* free-standing rhombohedral (R3) HfO$_{2}$(111) slab with 2 cation layers, bare slab, face polarity assigned from the unrelaxed cut, indices in the 5.1 × 5.1 × 5.1 Å basis: r²SCAN+rVV10 (remark: not checked against measurements; the film left that phase as it relaxed, and what it became depends on the search) surface excess energy per unit area relative to the parent crystal, averaged over both sides 1.324 J m-2, excess energy over the monoclinic bulk crystal (space group P21/c) 1099.2 meV per cation, vacuum level of the positively polarized surface relative to the negatively polarized surface 0.00 eV
* a free-standing (001) film of 2 cation layers cut from tetragonal (P42/nmc) ZrO2, indexed on a 3.6 × 3.6 × 5.2 Å cell, with 2 × (O replaced by 2 F) on each face per 26 Å² cell: r²SCAN on r²SCAN+rVV10 geometries (remark: not checked against measurements; the film left that phase as it relaxed, and what it became depends on the search) excess energy normalised to surface area, averaged over both sides, taking the crystal and free HF and H$_{2}$O at 0 K as zero -1.473 J m-2, energy with respect to the bulk monoclinic (P21/c) phase and isolated HF and H$_{2}$O molecules at 0 K -1108.1 meV per cation, substitution energy per O replaced with 2 F, relative to the clean slab, with HF as reactant and H$_{2}$O as by-product (negative if exothermic) -2.228 eV, absolute electrostatic potential energy difference between the vacuum regions on either side of the slab 0.00 eV
* free-standing Hf$_{0.5}$Zr$_{0.5}$O$_{2}$ slab (parent phase: polar orthorhombic Pca21, orientation: (111), cation layers: 5), c as the polar axis, Hf layers alternating with Zr layers, each surface carrying 1 adsorbed HF per 45 Å²: one-shot HSE06 on r²SCAN+rVV10 orbitals and geometries (remark: not checked against measurements; includes the effect of the field from its faces' net charge) slab energy in excess of the bulk crystal and free HF at 0 K, divided by the total area of both surfaces 0.581 J m-2, energy with respect to the bulk monoclinic (P21/c) phase and isolated HF at 0 K 230.7 meV per cation, adsorption energy per HF relative to the bare film (negative if favorable) -2.023 eV
* a free-standing (0001) film of 2 cation layers cut from wurtzite (P63mc) AlN, bare, faces named by its polarization as cut: PBEsol on r²SCAN+rVV10 geometries (remark: not checked against measurements; the film left that phase as it relaxed, and what it became depends on the search) surface excess energy per unit area relative to the parent crystal, averaged over both sides 1.417 J m-2, relative energy (bulk P63mc wurtzite taken as zero) 736.9 meV per cation, vacuum level of the positively polarized surface relative to the negatively polarized surface 0.00 eV